Relaxed structures from a DFT study of atomic N adsorbed on GaN(10-10), with one NH2 on each top Ga and one H on each top N

They can include metastable forms and reference structures, such as a clean host or a free molecule. Learned potentials proposed many of the starting structures, and made any amorphous part.

A slab (Ga48H36N61, net moment 1 μB), relaxed in r2SCAN+rVV10 with the first 72 atoms held:
145
Lattice="10.8451 0 0 -4.9375 9.0948 0 0 0 31" pbc="T T F"
H 2.153 0.94 5
H 4.947 2.454 5.001
H 7.739 3.969 5
H -0.313 5.485 5.001
H 2.476 7.003 5
H 5.271 8.517 5.001
H 4.32 0.944 5.148
H 7.113 2.458 5.148
H -0.94 3.975 5.149
H 1.854 5.49 5.149
H 4.644 7.007 5.148
H -3.407 8.523 5.148
N 1.445 0.383 5.471
N 4.237 1.899 5.471
N 7.03 3.414 5.471
N -1.023 4.93 5.472
N 1.769 6.446 5.472
N 4.561 7.962 5.471
H 8.385 1.216 6.479
H 0.332 2.733 6.479
H 3.125 4.248 6.479
H 5.918 5.764 6.479
H -2.135 7.279 6.479
H 0.656 8.796 6.479
Ga 1.394 0.711 7.309
Ga 4.186 2.227 7.309
Ga 6.979 3.743 7.309
Ga -1.074 5.258 7.309
Ga 1.718 6.775 7.31
Ga 4.51 8.29 7.309
N 8.537 0.934 7.448
N 0.484 2.45 7.448
N 3.276 3.966 7.448
N 6.068 5.481 7.448
N -1.985 6.997 7.448
N 0.807 8.513 7.448
Ga 6.809 0.778 8.312
N 3.084 0.95 8.274
Ga -1.244 2.294 8.312
N 5.876 2.466 8.274
Ga 1.548 3.81 8.312
N 8.668 3.982 8.274
Ga 4.341 5.326 8.312
N 0.615 5.498 8.275
Ga -3.712 6.841 8.312
N 3.407 7.013 8.274
Ga -0.92 8.357 8.312
N 6.199 8.529 8.274
N 7.122 0.198 10.128
Ga 2.789 1.514 10.105
N -0.93 1.714 10.127
Ga 5.582 3.03 10.106
N 1.862 3.23 10.127
Ga 8.374 4.546 10.106
N 4.654 4.745 10.127
Ga 0.321 6.062 10.106
N -3.399 6.261 10.127
Ga 3.113 7.577 10.106
N -0.607 7.777 10.128
Ga 5.905 9.093 10.105
Ga 5.421 0.001 11.048
N 1.697 0.198 11.031
Ga 8.213 1.517 11.047
N 4.489 1.714 11.031
Ga 0.16 3.033 11.048
N 7.282 3.229 11.032
Ga 2.952 4.549 11.048
N -0.771 4.745 11.031
Ga 5.745 6.064 11.048
N 2.021 6.261 11.031
Ga -2.309 7.58 11.048
N 4.813 7.777 11.031
Ga 1.394 0.757 12.856
N 8.51 0.948 12.877
Ga 4.192 2.273 12.858
N 0.465 2.471 12.881
Ga 6.975 3.792 12.864
N 3.268 3.989 12.88
Ga -1.076 5.309 12.858
N 6.046 5.503 12.895
Ga 1.719 6.823 12.862
N -2.006 7.018 12.887
Ga 4.509 8.332 12.858
N 0.789 8.535 12.891
Ga 6.816 0.76 13.805
N 3.097 0.947 13.79
Ga 9.591 2.278 13.76
N 5.885 2.474 13.807
Ga 1.565 3.802 13.764
N -2.168 3.997 13.806
Ga 4.347 5.303 13.814
N 0.621 5.506 13.803
Ga -3.701 6.816 13.805
N 3.421 7.019 13.802
Ga -0.91 8.329 13.801
N -4.629 8.531 13.798
Ga 10.804 0.012 15.59
Ga 2.814 1.541 15.585
N 9.879 1.707 15.594
Ga 5.574 3.052 15.618
N 1.892 3.239 15.597
Ga -2.474 4.573 15.623
Ga 0.305 6.079 15.62
Ga 3.098 7.599 15.609
N 7.125 0.209 15.655
N 4.634 4.741 15.675
N -3.403 6.278 15.665
N -0.629 7.78 15.657
Ga 0.199 2.97 16.416
N 4.512 1.682 16.512
N 7.293 3.225 16.514
N -0.728 4.671 16.541
N 2.025 6.252 16.501
N 4.825 7.76 16.514
N 1.661 0.279 16.552
Ga 8.215 1.509 16.59
Ga 2.934 4.537 16.609
Ga 5.752 6.027 16.609
Ga -2.313 7.581 16.606
Ga 0.509 9.046 16.607
H 1.845 6.641 17.435
H 4.319 1.956 17.476
H 7.103 3.599 17.451
H -0.885 5.024 17.491
H 4.653 8.072 17.472
N 1.564 0.769 17.936
N 0.661 1.925 18.1
N 0.892 8.413 18.348
N 8.701 1.119 18.407
N 2.789 4.013 18.44
N 6.018 5.404 18.383
N -2.034 6.987 18.371
H 1.119 0.019 18.465
H -0.257 1.612 18.486
H 8.268 0.251 18.719
H 1.178 2.59 18.69
H 5.191 4.892 18.687
H -2.702 6.286 18.675
H 0.145 7.814 18.694
H 3.487 3.37 18.803
H 5.967 0.046 19.042
H 8.319 1.829 19.031
H 2.799 4.814 19.067
H 6.132 6.149 19.065
H -1.958 7.688 19.099

A slab (Ga48H36N61, net moment 1 μB), relaxed in r2SCAN+rVV10 with the first 72 atoms held:
145
Lattice="10.8451 0 0 -4.9375 9.0948 0 0 0 31" pbc="T T F"
H 2.153 0.94 5
H 4.947 2.454 5.001
H 7.739 3.969 5
H -0.313 5.485 5.001
H 2.476 7.003 5
H 5.271 8.517 5.001
H 4.32 0.944 5.148
H 7.113 2.458 5.148
H -0.94 3.975 5.149
H 1.854 5.49 5.149
H 4.644 7.007 5.148
H -3.407 8.523 5.148
N 1.445 0.383 5.471
N 4.237 1.899 5.471
N 7.03 3.414 5.471
N -1.023 4.93 5.472
N 1.769 6.446 5.472
N 4.561 7.962 5.471
H 8.385 1.216 6.479
H 0.332 2.733 6.479
H 3.125 4.248 6.479
H 5.918 5.764 6.479
H -2.135 7.279 6.479
H 0.656 8.796 6.479
Ga 1.394 0.711 7.309
Ga 4.186 2.227 7.309
Ga 6.979 3.743 7.309
Ga -1.074 5.258 7.309
Ga 1.718 6.775 7.31
Ga 4.51 8.29 7.309
N 8.537 0.934 7.448
N 0.484 2.45 7.448
N 3.276 3.966 7.448
N 6.068 5.481 7.448
N -1.985 6.997 7.448
N 0.807 8.513 7.448
Ga 6.809 0.778 8.312
N 3.084 0.95 8.274
Ga -1.244 2.294 8.312
N 5.876 2.466 8.274
Ga 1.548 3.81 8.312
N 8.668 3.982 8.274
Ga 4.341 5.326 8.312
N 0.615 5.498 8.275
Ga -3.712 6.841 8.312
N 3.407 7.013 8.274
Ga -0.92 8.357 8.312
N 6.199 8.529 8.274
N 7.122 0.198 10.128
Ga 2.789 1.514 10.105
N -0.93 1.714 10.127
Ga 5.582 3.03 10.106
N 1.862 3.23 10.127
Ga 8.374 4.546 10.106
N 4.654 4.745 10.127
Ga 0.321 6.062 10.106
N -3.399 6.261 10.127
Ga 3.113 7.577 10.106
N -0.607 7.777 10.128
Ga 5.905 9.093 10.105
Ga 5.421 0.001 11.048
N 1.697 0.198 11.031
Ga 8.213 1.517 11.047
N 4.489 1.714 11.031
Ga 0.16 3.033 11.048
N 7.282 3.229 11.032
Ga 2.952 4.549 11.048
N -0.771 4.745 11.031
Ga 5.745 6.064 11.048
N 2.021 6.261 11.031
Ga -2.309 7.58 11.048
N 4.813 7.777 11.031
Ga 1.396 0.759 12.863
N 8.518 0.955 12.874
Ga 4.185 2.274 12.863
N 0.465 2.471 12.875
Ga 6.978 3.792 12.862
N 3.255 3.985 12.874
Ga -1.073 5.307 12.864
N 6.049 5.504 12.878
Ga 1.716 6.822 12.863
N -2.005 7.018 12.88
Ga 4.511 8.338 12.863
N 0.786 8.534 12.876
Ga 6.816 0.758 13.795
N 3.096 0.955 13.786
Ga 9.609 2.273 13.794
N 5.888 2.472 13.784
Ga 1.555 3.789 13.799
N 8.678 3.987 13.785
Ga 4.345 5.303 13.794
N 0.627 5.504 13.789
Ga -3.703 6.82 13.803
N 3.419 7.018 13.782
Ga -0.912 8.336 13.805
N -4.631 8.533 13.785
Ga -0.005 0.021 15.601
N 7.117 0.199 15.619
Ga 2.783 1.528 15.607
N 9.909 1.711 15.619
Ga 5.57 3.047 15.601
N 1.855 3.224 15.623
Ga -2.476 4.561 15.603
N 4.639 4.74 15.621
Ga 0.314 6.085 15.611
N 7.432 6.251 15.639
Ga 3.1 7.598 15.598
N -0.613 7.779 15.633
N 1.717 0.165 16.487
N 4.507 1.692 16.477
N 7.299 3.202 16.485
N -0.75 4.717 16.475
N 2.041 6.24 16.487
N 4.827 7.76 16.471
Ga 8.227 1.473 16.581
Ga 0.171 2.992 16.579
Ga 2.953 4.511 16.59
Ga 5.73 6.035 16.569
Ga -2.3 7.537 16.604
Ga 0.5 9.062 16.599
H 1.551 0.528 17.432
H 4.333 2.049 17.422
H 7.125 3.543 17.434
H -0.946 5.017 17.436
H 1.853 6.621 17.422
H 4.653 8.129 17.412
N 8.567 0.824 18.321
N 0.485 2.358 18.325
N 3.276 3.866 18.335
N 0.847 8.456 18.347
N 5.976 5.457 18.355
N -1.814 7.163 18.399
H 7.868 0.133 18.584
H -0.214 1.667 18.588
H 2.585 3.156 18.577
H 5.32 4.705 18.564
H -0.005 7.971 18.655
H 7.794 5.565 18.778
H 5.9 0.134 18.997
H 8.556 1.533 19.046
H 0.467 3.075 19.043
N -2.123 5.988 18.971
H 5.787 6.189 19.033
H 3.208 4.579 19.054
H -1.831 5.922 19.941

A slab (Ga48H36N61, net moment 1 μB), relaxed in r2SCAN+rVV10 with the first 72 atoms held:
145
Lattice="10.8451 0 0 -4.9375 9.0948 0 0 0 31" pbc="T T F"
H 2.153 0.94 5
H 4.947 2.454 5.001
H 7.739 3.969 5
H -0.313 5.485 5.001
H 2.476 7.003 5
H 5.271 8.517 5.001
H 4.32 0.944 5.148
H 7.113 2.458 5.148
H -0.94 3.975 5.149
H 1.854 5.49 5.149
H 4.644 7.007 5.148
H -3.407 8.523 5.148
N 1.445 0.383 5.471
N 4.237 1.899 5.471
N 7.03 3.414 5.471
N -1.023 4.93 5.472
N 1.769 6.446 5.472
N 4.561 7.962 5.471
H 8.385 1.216 6.479
H 0.332 2.733 6.479
H 3.125 4.248 6.479
H 5.918 5.764 6.479
H -2.135 7.279 6.479
H 0.656 8.796 6.479
Ga 1.394 0.711 7.309
Ga 4.186 2.227 7.309
Ga 6.979 3.743 7.309
Ga -1.074 5.258 7.309
Ga 1.718 6.775 7.31
Ga 4.51 8.29 7.309
N 8.537 0.934 7.448
N 0.484 2.45 7.448
N 3.276 3.966 7.448
N 6.068 5.481 7.448
N -1.985 6.997 7.448
N 0.807 8.513 7.448
Ga 6.809 0.778 8.312
N 3.084 0.95 8.274
Ga -1.244 2.294 8.312
N 5.876 2.466 8.274
Ga 1.548 3.81 8.312
N 8.668 3.982 8.274
Ga 4.341 5.326 8.312
N 0.615 5.498 8.275
Ga -3.712 6.841 8.312
N 3.407 7.013 8.274
Ga -0.92 8.357 8.312
N 6.199 8.529 8.274
N 7.122 0.198 10.128
Ga 2.789 1.514 10.105
N -0.93 1.714 10.127
Ga 5.582 3.03 10.106
N 1.862 3.23 10.127
Ga 8.374 4.546 10.106
N 4.654 4.745 10.127
Ga 0.321 6.062 10.106
N -3.399 6.261 10.127
Ga 3.113 7.577 10.106
N -0.607 7.777 10.128
Ga 5.905 9.093 10.105
Ga 5.421 0.001 11.048
N 1.697 0.198 11.031
Ga 8.213 1.517 11.047
N 4.489 1.714 11.031
Ga 0.16 3.033 11.048
N 7.282 3.229 11.032
Ga 2.952 4.549 11.048
N -0.771 4.745 11.031
Ga 5.745 6.064 11.048
N 2.021 6.261 11.031
Ga -2.309 7.58 11.048
N 4.813 7.777 11.031
Ga 1.395 0.759 12.864
N 8.519 0.956 12.876
Ga 4.184 2.274 12.861
N 0.466 2.471 12.878
Ga 6.983 3.788 12.866
N 3.254 3.987 12.877
Ga -1.074 5.306 12.863
N 6.051 5.502 12.88
Ga 1.716 6.822 12.864
N -2.004 7.019 12.877
Ga 4.511 8.339 12.862
N 0.786 8.533 12.876
Ga 6.815 0.761 13.795
N 3.096 0.959 13.787
Ga 9.608 2.276 13.802
N 5.88 2.47 13.776
Ga 1.553 3.791 13.8
N -2.16 3.992 13.783
Ga 4.347 5.3 13.791
N 0.625 5.504 13.788
Ga -3.697 6.818 13.8
N 3.423 7.016 13.783
Ga -0.914 8.338 13.802
N 6.213 8.529 13.786
Ga -0.007 0.028 15.601
N 7.114 0.197 15.619
Ga 2.78 1.534 15.606
N 9.911 1.714 15.627
Ga 5.599 3.039 15.604
N 1.862 3.235 15.632
Ga 8.366 4.533 15.62
N 4.647 4.738 15.633
Ga 0.298 6.082 15.606
N 7.449 6.25 15.641
Ga 3.097 7.606 15.593
N -0.626 7.775 15.627
N 1.713 0.177 16.476
N 4.508 1.69 16.483
N 7.294 3.193 16.468
N -0.751 4.717 16.494
Ga 5.751 6.049 16.507
N 2.03 6.252 16.47
N 4.827 7.753 16.486
Ga 8.211 1.497 16.587
Ga 0.174 2.989 16.599
Ga 2.944 4.537 16.575
Ga -2.302 7.553 16.621
Ga 0.497 9.047 16.584
H 1.523 0.568 17.408
H 4.372 2 17.445
H -0.94 5.054 17.443
H 1.841 6.638 17.403
H 4.656 8.141 17.421
H 7.11 3.622 17.48
N 8.562 0.823 18.32
N 0.552 2.3 18.311
N 0.809 8.381 18.318
N 3.295 4.208 18.413
N 5.923 5.493 18.439
N -1.988 7.01 18.381
H 7.867 0.122 18.567
H -0.214 1.712 18.633
N 7.061 4.693 18.63
H 5.021 4.981 18.603
H 0.024 7.785 18.591
H 3.03 3.274 18.712
H -2.528 6.168 18.655
H 8.489 1.544 19.032
H 0.702 3.004 19.025
H 2.749 4.832 19
H 5.938 6.352 19.007
H 0.898 9.092 19.036
H -2.16 7.73 19.075

A slab (Ga48H36N61, net moment 1 μB), relaxed in r2SCAN+rVV10 with the first 72 atoms held:
145
Lattice="10.8451 0 0 -4.9375 9.0948 0 0 0 31" pbc="T T F"
H 2.153 0.94 5
H 4.947 2.454 5.001
H 7.739 3.969 5
H -0.313 5.485 5.001
H 2.476 7.003 5
H 5.271 8.517 5.001
H 4.32 0.944 5.148
H 7.113 2.458 5.148
H -0.94 3.975 5.149
H 1.854 5.49 5.149
H 4.644 7.007 5.148
H -3.407 8.523 5.148
N 1.445 0.383 5.471
N 4.237 1.899 5.471
N 7.03 3.414 5.471
N -1.023 4.93 5.472
N 1.769 6.446 5.472
N 4.561 7.962 5.471
H 8.385 1.216 6.479
H 0.332 2.733 6.479
H 3.125 4.248 6.479
H 5.918 5.764 6.479
H -2.135 7.279 6.479
H 0.656 8.796 6.479
Ga 1.394 0.711 7.309
Ga 4.186 2.227 7.309
Ga 6.979 3.743 7.309
Ga -1.074 5.258 7.309
Ga 1.718 6.775 7.31
Ga 4.51 8.29 7.309
N 8.537 0.934 7.448
N 0.484 2.45 7.448
N 3.276 3.966 7.448
N 6.068 5.481 7.448
N -1.985 6.997 7.448
N 0.807 8.513 7.448
Ga 6.809 0.778 8.312
N 3.084 0.95 8.274
Ga -1.244 2.294 8.312
N 5.876 2.466 8.274
Ga 1.548 3.81 8.312
N 8.668 3.982 8.274
Ga 4.341 5.326 8.312
N 0.615 5.498 8.275
Ga -3.712 6.841 8.312
N 3.407 7.013 8.274
Ga -0.92 8.357 8.312
N 6.199 8.529 8.274
N 7.122 0.198 10.128
Ga 2.789 1.514 10.105
N -0.93 1.714 10.127
Ga 5.582 3.03 10.106
N 1.862 3.23 10.127
Ga 8.374 4.546 10.106
N 4.654 4.745 10.127
Ga 0.321 6.062 10.106
N -3.399 6.261 10.127
Ga 3.113 7.577 10.106
N -0.607 7.777 10.128
Ga 5.905 9.093 10.105
Ga 5.421 0.001 11.048
N 1.697 0.198 11.031
Ga 8.213 1.517 11.047
N 4.489 1.714 11.031
Ga 0.16 3.033 11.048
N 7.282 3.229 11.032
Ga 2.952 4.549 11.048
N -0.771 4.745 11.031
Ga 5.745 6.064 11.048
N 2.021 6.261 11.031
Ga -2.309 7.58 11.048
N 4.813 7.777 11.031
Ga 1.394 0.759 12.863
N 8.517 0.956 12.876
Ga 4.187 2.276 12.862
N 0.463 2.47 12.877
Ga 6.98 3.79 12.865
N 3.255 3.987 12.877
Ga -1.074 5.306 12.863
N 6.048 5.501 12.877
Ga 1.719 6.821 12.865
N -2.004 7.018 12.876
Ga 4.509 8.339 12.862
N 0.789 8.533 12.876
Ga 6.817 0.757 13.799
N 3.097 0.954 13.783
Ga 9.607 2.273 13.799
N 5.887 2.47 13.782
Ga 1.555 3.788 13.799
N -2.162 3.989 13.786
Ga 4.347 5.304 13.801
N 0.627 5.502 13.789
Ga 7.139 6.82 13.796
N 3.42 7.019 13.786
Ga -0.91 8.335 13.794
N 6.21 8.534 13.784
Ga 10.828 0.015 15.601
N 7.116 0.193 15.626
Ga 2.786 1.536 15.598
N 9.903 1.71 15.627
Ga 5.579 3.051 15.602
N 1.85 3.226 15.63
Ga -2.477 4.564 15.608
N 4.643 4.743 15.628
Ga 0.317 6.076 15.61
N -3.401 6.263 15.623
Ga 3.11 7.595 15.606
N -0.609 7.773 15.623
N 1.708 0.18 16.479
N 4.508 1.69 16.481
N 7.303 3.202 16.471
N -0.753 4.722 16.5
N 2.041 6.239 16.485
N 4.837 7.744 16.489
Ga 8.213 1.485 16.589
Ga 0.167 2.99 16.593
Ga 2.958 4.512 16.589
Ga 5.765 6.012 16.596
Ga -2.298 7.559 16.562
Ga 0.496 9.059 16.59
H 1.516 0.596 17.399
H 4.337 2.058 17.422
H 7.089 3.614 17.393
H -0.954 5.072 17.443
H 1.857 6.611 17.423
H 4.667 8.105 17.432
N 8.528 0.853 18.342
N 0.472 2.275 18.32
N 3.253 3.88 18.342
N 6.138 5.271 18.274
N -1.919 6.991 18.339
N 0.809 8.404 18.333
H 7.856 0.124 18.578
H -0.3 1.653 18.563
H 2.566 3.17 18.586
H 0.036 7.789 18.596
H 5.343 4.816 18.709
H 6.597 5.878 18.942
H 5.773 0.041 19.037
H 8.42 1.57 19.053
H 0.519 2.972 19.056
H 3.19 4.594 19.06
H -3.078 8.484 19.165
N -2.628 7.581 19.312
H -2.287 7.444 20.254
